Simulation summary

[r2SCAN with spin–orbit coupling] HfSiSe (hafnium silicon selenide) (P4/nmm), holes (remark: The undoped crystal's own electrons and holes change the coefficient by 10 μV/K or more up to 10²¹ per cm³ at 300 K, up to 10²¹ at 600 K and up to 10²¹ at 900 K, and the second set's often at heavier doping and lower temperature too. Those values, of which some even have their sign reversed, hang on the overlap, and on giving electrons and holes the same relaxation time. r2SCAN can close a real gap. HSE06 gives these bands no gap): thermoelectric power (TEP) at 600 K with doping of 1e+18 per cubic centimetre = -5 uV/K, thermoelectric power (TEP) at 600 K with doping of 1e+19 per cubic centimetre = -5 uV/K, thermoelectric power (TEP) at 600 K with doping of 1e+20 per cubic centimetre = -5 uV/K, thermoelectric power (TEP) at 600 K with doping of 1e+21 per cubic centimetre = 5 uV/K
[r2SCAN with spin–orbit coupling] AgTiO(AsO4) (C2/c), holes (remark: The holes are so heavy that they may hop rather than move in bands, which the calculation assumes): thermoelectric power (TEP) at 600 K with doping of 1e+18 per cubic centimetre = 798 uV/K, thermoelectric power (TEP) at 600 K with doping of 1e+19 per cubic centimetre = 599 uV/K, thermoelectric power (TEP) at 600 K with doping of 1e+20 per cubic centimetre = 401 uV/K, thermoelectric power (TEP) at 600 K with doping of 1e+21 per cubic centimetre = 200 uV/K